gas-phase reaction VCl4 + H2O → VCl3(OH) + HCl by CCSD(T)//PBE0-D3(BJ) (remark: not checked against measurements) → reaction enthalpy at 298 K 7.0 kJ/mol
silyl-transfer reaction ZrF₄ + Si₂H₆ → Zr(SiH₃)F₃ + SiH₃F in the gas phase by r2SCAN-D4//ωB97X-D3(BJ) (remark: not checked against measurements) → reaction enthalpy at 298 K 105.4 kJ/mol
gas-phase ligand exchange between IrH(CO)₄ and SiH₂Cl₂ to form IrCl(CO)₄ and SiH₃Cl by PBE0-D3(BJ)//ωB97X-D3(BJ) (remark: not checked against measurements) → reaction enthalpy at 298 K 102.4 kJ/mol
the gas-phase reaction CH3CH(CH3)NCCHNC(CH3)CH3 → CH3C(CH3)NCHCN + CH3CHCH3 by PBE0-D3(BJ) (remark: not checked against measurements) → reaction enthalpy at 298 K 182.4 kJ/mol, reaction entropy at 298 K and 1 bar 203 J/(mol K)
gas-phase reaction SiH3OCH(CH3)2 → CH3CHCH2 + SiH3OH by r2SCAN+rVV10//PBE0-D3(BJ) (remark: not checked against measurements) → reaction enthalpy at 298 K 68.6 kJ/mol
gas-phase reaction CoCp(C2H4)2 + H2 → CoH(C2H4)2 + CpH by CCSD(T)//PBE0-D3(BJ) (remark: not checked against measurements; a ground state's spin is unsure; a large T1 diagnostic) → reaction enthalpy at 298 K 227.7 kJ/mol
gas-phase reaction Pt(CH₃)₂(CO)₂ + HCl → Pt(CH₃)Cl(CO)₂ + CH₄ by CCSD(T)//ωB97X-D3(BJ) (remark: the same calculation in ωB97M-V missed its lab check on transition metals' reaction enthalpies) → reaction enthalpy at 298 K -96.7 kJ/mol
gas-phase reaction HF → F + H by rev-vdW-DF2//PBE0-D3(BJ) (remark: not checked against measurements) → reaction enthalpy at 298 K 587.1 kJ/mol
gas-phase reaction TiBr₄ + HCOOH → Ti(HCOO)Br₃ + HBr by r2SCAN-D4//ωB97X-D3(BJ) (remark: the same calculation in ωB97M-V missed its lab check on transition metals' reaction enthalpies) → reaction enthalpy at 298 K 20.6 kJ/mol
gas-phase protolysis Ir(EtCp)(cod) + N2H4 → Ir(NH2NH)(cod) + EtCpH, EtCpH: 1-ethylcyclopentadiene, cod: 1,5-cyclooctadiene by r2SCAN-D4//ωB97X-D3(BJ) (remark: the same calculation in ωB97M-V missed its lab check on transition metals' reaction enthalpies) → reaction enthalpy at 298 K 128.5 kJ/mol
gas-phase reaction Ga(hfac) + H2O → Ga(OH) + Hhfac, hfac: hexafluoroacetylacetonato by PBE0-D3(BJ) (remark: not checked against measurements) → reaction enthalpy at 298 K 65.1 kJ/mol, reaction entropy at 298 K and 1 bar 22 J/(mol K)
the gas-phase reaction In(iPr)Cl2 → InHCl2 + propene by ωB97M(2)//PBE0-D3(BJ) (remark: not checked against measurements) → reaction enthalpy at 298 K 100.3 kJ/mol